{"formula": "RhSbS", "sg": "Pca21, #29", "xc": "r2SCAN shifted to the HSE06 gap", "calculated absorption onset relative to the band gap [eV]": 0.33, "direct-transition absorption onset at α = 10 × 10⁴ cm⁻¹ [eV]": 2.00, "direct-transition absorption coefficient α(589 nm) [per μm]": 16, "limiting efficiency of a 0.5-micrometre-thick solar cell based on the direct absorption spectrum [%]": 20.5}
{"formula": "C7H5NO5", "sg": "P-1, #2", "xc": "r2SCAN+rVV10", "avg. Bader vol. (C) [Å3]": 9.0, "avg. Bader vol. (H) [Å3]": 3.9, "avg. Bader vol. (O) [Å3]": 15.8, "avg. Bader vol. (N) [Å3]": 6.7}
{"formula": "Sc7V9O24", "sg": "P1, #1", "xc": "r2SCAN+U", "VB effective density of states at 300 K [per cm³]": 7.9e+20, "VB1–VB2 splitting in the spin channel of the VBM [eV]": 0.05, "absolute energy difference between the majority- and minority-spin VBMs [eV]": 2.36}
{"formula": "Cs3Y3PuO8", "sg": "R-3m, #166", "xc": "r²SCAN", "mean atomic volume [A^3/atom]": 19.7}
{"formula": "Sr4Pt2Ga3", "sg": "C2/m, #12", "xc": "r²SCAN", "mean atoms-in-molecules (AIM) charge on Sr [e]": 1.20, "mean atoms-in-molecules (AIM) charge on Pt [e]": -1.62, "mean atoms-in-molecules (AIM) charge on Ga [e]": -0.53}
{"formula": "ZrCo4Au", "sg": "F-43m", "xc": "r²SCAN", "real part of the dielectric function at 633 nm": -1.9, "ε_2 at 633 nm": 22}
{"formula": "La3Mg2Ag", "sg": "Cmmm, #65", "xc": "r²SCAN", "ρλ figure of merit along the worst transport axis [×10⁻¹⁶ Ω m²]": 27.8}
{"formula": "Mo2CrFe3", "sg": "R-3m, #166", "xc": "r²SCAN", "NN Fe–Fe separation [Å]": 2.38, "shortest Cr–Fe distance [Å]": 2.40, "shortest Mo–Cr distance [Å]": 2.79}